Calculations on Cu2Na2RbCsP2 (Pm) with MACE-MPA-0 (machine-learned potential) yield a polycrystalline shear wave velocity of 1.670 km s⁻¹ and a θ_D from elastic constants of 182.8 K. With MACE-MPA-0 (machine-learned potential), we obtain for Ga3InCu2Te8 (F222) a polycrystalline shear wave velocity of 1.463 km s⁻¹ and a θ_D from elastic constants of 154.5 K. Calculations on InAlMgTe4 (Ama2) with PET-OMAD-S (machine-learned potential) yield a polycrystalline shear wave velocity of 1.666 km s⁻¹ and a θ_D from elastic constants of 172.9 K. With DFT-PBEsol, we obtain for BeMgSi2As2P2 (C2) a polycrystalline shear wave velocity of 3.636 km s⁻¹, a θ_D from elastic constants of 445.3 K and a hole effective mass m_h* harmonically averaged over directions of 0.298 m_0. Calculations on Zn2HgMgTe3Se (P1) with PET-MAD-S 1.6+D3(BJ) (machine-learned potential) yield a polycrystalline shear wave velocity of 1.798 km s⁻¹ and a θ_D from elastic constants of 194.8 K. Calculations on Pd3CoLa4Ge4N4 (I-42m) with PET-OMat-S (machine-learned potential) yield a polycrystalline shear wave velocity of 2.592 km s⁻¹ and a θ_D from elastic constants of 333.4 K. Calculations on IrPtPd4Ge8 (P-1) with PET-OMat-S (machine-learned potential) yield a polycrystalline shear wave velocity of 2.212 km s⁻¹ and a θ_D from elastic constants of 284.6 K. Calculations on Co4Ir3 (I4/mmm) with DFT-PBEsol yield a polycrystalline shear wave velocity of 3.214 km s⁻¹ and a θ_D from elastic constants of 463.1 K. Calculations on Ag2TeSeS (Cm) with PET-OMat-S (machine-learned potential) yield a polycrystalline shear wave velocity of 0.985 km s⁻¹ and a θ_D from elastic constants of 111.1 K. With DFT-PBEsol, we obtain for VHf2N2 (C2/m) a polycrystalline shear wave velocity of 3.494 km s⁻¹ and a θ_D from elastic constants of 500.2 K. Calculations on LaYSc2O8 (Cm) with SevenNet-0 (machine-learned potential) yield a polycrystalline shear wave velocity of 2.821 km s⁻¹ and a θ_D from elastic constants of 405.6 K. With PET-MAD-S 1.6+D3(BJ) (machine-learned potential), we obtain for Ta2MgSe3S (Pmn21) a polycrystalline shear wave velocity of 2.644 km s⁻¹ and a θ_D from elastic constants of 322.8 K.